DFT results

MACE-MPA-0 (machine-learned potential) run on orthorhombic Fe2Ir5 (Immm, No. 71) (remark: not the ground state; without LO-TO splitting) finished: highest optical phonon frequency at Γ = 211 cm-1